DFT results

ordered NaTa0.5Nb0.5O3 (R3) was studied in DFT-PBEsol (remark: doubtful: the result may have an error that comes from the set-up or the analysis), where its me* equals 0.69 m_e.